Simulation summary

- hcp Ru(10-13) with a flat, clean surface, cut with its top layer 0.20 Å above the next, primitive surface cell: PBEsol + Boltzmann transport (remark: the same calculation in r2SCAN missed its lab check) diffuseness 1 - p of electron scattering (share of drift momentum lost, 0 if specular) 0.609, added resistivity times thickness per surface of a thick film (averaged over current directions) 5.86 μΩ cm nm, added resistivity times thickness per surface of a thick film (current along [1-210]) 3.17 μΩ cm nm, added resistivity times thickness per surface of a thick film (current along [30-3-2]) 8.55 μΩ cm nm, diffuseness 1 - p of electron scattering (share of drift momentum lost, 0 if specular) (before relaxation) 0.629, added resistivity times thickness per surface of a thick film (if it were fully diffuse) 9.62 μΩ cm nm
- fcc-Rh(111) + 1 O adatom/cell, lateral cell area of 100 Å²: r2SCAN + Boltzmann transport (remark: this method missed its lab check) diffuseness 1 - p of electron scattering (share of drift momentum lost, 0 if specular) 0.783, added resistivity times thickness per surface of a thick film 4.06 μΩ cm nm, diffuse-scattering cross-section per defect 15.0 Å², rise in resistivity times thickness over the clean surface's, scaled to one defect per nm² 0.78 μΩ cm nm